Calculated properties

Calculations on a neutral vacancy on the Ga sublattice (VGa) in ordered In0.5Ga0.5As (#26) (vs. pure elements, 32 atoms/cell) with MACE-MPA-0 (machine-learned potential) yield a defect formation energy of 2.24 eV.

Calculations on a neutral Al antisite on the In site (AlIn) in ordered In0.5Al0.5P0.75As0.25 (#42) (vs. pure elements, 32 atoms/cell) with MS1 (remark: doubtful: it includes the strain energy of another functional's geometry) yield a defect formation energy of -1.01 eV.

With BEEF-vdW, we obtain for a neutral vacancy on the Hf sublattice (VHf) (site 1 of 3) in MgHf3Pd4 intermetallic (#123) (vs. pure elements, 32 atoms/cell) (remark: doubtful: it includes the strain energy of another functional's geometry) a defect formation energy of 1.35 eV.

Calculations on a neutral Co antisite on the Gd site (CoGd) in Gd3CoAlS7 (gadolinium cobalt aluminum sulfide) (#173) (vs. pure elements, 24 atoms/cell) with DFT-r2SCAN (remark: doubtful: it includes the strain energy of another functional's geometry) yield a defect formation energy of 5.68 eV.

Calculations on a neutral vacancy on the Ir sublattice (VIr) (next to 4 Fe, 6 Ir and 2 Rh) in FeIr2Rh intermetallic (#25) (vs. pure elements, 32 atoms/cell) with PET-OMat-S (machine-learned potential) (remark: not the ground state) yield a defect formation energy of 2.15 eV.

Calculations on a neutral In vacancy (site 5 of 5) in In5GaP5As (Pmm2) (24-atom cell, from the pure elements) with DFT-r2SCAN yield a defect formation energy of 3.94 eV.

Calculations on a neutral vacancy on the Ge sublattice (VGe) (5-fold site) in ordered BaAg2Sn0.5Ge1.5 (#115) (vs. pure elements, 30 atoms/cell) with SevenNet-l3i5 (machine-learned potential) yield a defect formation energy of 0.79 eV.

With WC, we obtain for a neutral vacancy on the O sublattice (VO) (site 5 of 8) in ordered Cd2Sn2.5Ge0.5O8 (#2) (vs. pure elements, 26 atoms/cell) (remark: doubtful: it includes the strain energy of another functional's geometry) a defect formation energy of 2.54 eV.

Calculations on neutral Cu at an interstitial site (Cu_i) in BaRuSbO6 (#149) (vs. pure elements, 27 atoms/cell) with WC (remark: doubtful: it includes the strain energy of another functional's geometry) yield a defect formation energy of -0.11 eV.

With N12, we obtain for a neutral vacancy on the Cd sublattice (VCd) (site 2 of 5) in Cd5ZnS5Se (#8) (vs. pure elements, 36 atoms/cell) (remark: doubtful: it includes the strain energy of another functional's geometry) a defect formation energy of 4.01 eV.

With DFT-PBEsol, we obtain for a neutral Al antisite on the Sc site (AlSc) in ScCoAl5 intermetallic (#123) (vs. pure elements, 28 atoms/cell) a defect formation energy of 2.88 eV.

With optB88-vdW, we obtain for a neutral vacancy on the Ni sublattice (VNi) in Y2IrNi intermetallic (#225) (vs. pure elements, 32 atoms/cell) (remark: doubtful: it includes the strain energy of another functional's geometry) a defect formation energy of 0.44 eV.